Calculations on the reaction O-H* + O-Hf(NEtMe)3* → (O)2Hf(NEtMe)2* + HNEtMe (later ligand exchange; following O-H* + Hf(NEtMe)4 → O-Hf(NEtMe)3* + HNEtMe; the grafted Hf is bonded to one O and one OH of the surface) on hydroxylated α-cristobalite SiO2(101) with 4.9 single silanols per nm² (surface supercell of 1.63 nm²) with r²SCAN+rVV10 yield a zero-point correction to the activation barrier (from an intermediate) of 0.00 eV and a zero-point correction to the reaction energy (to the separated products) of 0.03 eV.
Calculations on the etch step (*Ge)3GeF + H2O(g) → (*Ge)2GeF(OH) + *GeH (H2O breaking the Ge-Ge back bond) on H-terminated Ge(111) (one H per surface Ge atom) (in-plane cell area of 1.25 nm²) with r²SCAN+rVV10 yield a zero-point correction to the activation barrier (from the adsorbed state) of -0.13 eV, a zero-point correction to the transition-state energy (relative to the separated reactants) of -0.07 eV, a zero-point correction to the adsorption energy before reaction of 0.06 eV and a zero-point correction to the reaction energy (from the separated reactants to the product) of 0.00 eV.
With r²SCAN+rVV10, we obtain for the reaction OH* → O* + H* (decomposition of an adsorbed fragment; the group's H moves to a surface N atom that is three or more bonds from its site, and its O atom bonds to a surface Ga atom that is two bonds from its site) at two bonded surface atoms (Ga-OH and N-H) on otherwise clean GaN(10-10) (1.32 nm² cell) a zero-point correction to the activation barrier of -0.02 eV and a zero-point correction to the reaction energy of 0.01 eV.
Calculations on the reaction H2Se(g) → SeH* + H* (dissociative adsorption) at two neighbouring rebonded atoms at a step's foot (bare Si and bare Si) on otherwise H-terminated Si(001)-(2×1) with rebonded SB steps (surface supercell of 4.73 nm²) with r²SCAN+rVV10 yield a zero-point correction to the activation barrier (from the adsorbed state) of 0.00 eV, a zero-point correction to the transition-state energy (relative to the separated reactants) of 0.01 eV, a zero-point correction to the adsorption energy before reaction of 0.02 eV and a zero-point correction to the reaction energy (from the separated reactants to the product) of 0.08 eV.